First-principles data

Within LDA (VWN), a sheet of Pb2SSe (+2% biaxial strain in its plane) (remark: doubtful) is found to have a harmonic average of the effective mass of holes over crystal directions of 0.212 m₀.
AlB5As6 (P-6m2) was studied in LDA, where its harmonic average of the effective mass of holes over crystal directions equals 0.439 m₀.
Within r²SCAN, Al5PAs2Sb2 (Cm, monoclinic) (uniaxial strain ε = +2.4% along [001]) (remark: doubtful) is found to have a harmonic average of the effective mass of holes over crystal directions of 0.347 m₀.
Within mBJ, La2YAlO6 (C2/m, monoclinic) (in the La2ScAlO6 lattice) is found to have a harmonic average of the effective mass of holes over crystal directions of 1.450 m₀.
Ba6GaN5 (P6_3/mcm, hexagonal) was studied in PBEsol+D3 (remark: doubtful: the gap is so narrow that the bands may be inverted), where its harmonic average of the effective mass of holes over crystal directions equals 0.784 m₀.
Ga2B2N3As (Pmm2, orthorhombic) (under 8 GPa pressure) was studied in rev-vdW-DF2, where its harmonic average of the effective mass of holes over crystal directions equals 1.090 m₀.
Within PBE+D3(BJ), MoSSe (P-6m2) (+4.5% shear strain between [11-20] and [1-100]) is found to have a harmonic average of the effective mass of holes over crystal directions of 0.786 m₀, a strain energy E_s of 9.398 meV/atom and a shear stress σ_s of 3.610 GPa.
Within GGA-PBE, Ba2ScTaO6 (Amm2, orthorhombic) (uniaxial strain ε = -0.5% along [010]) (remark: doubtful) is found to have a harmonic average of the effective mass of holes over crystal directions of 1.624 m₀.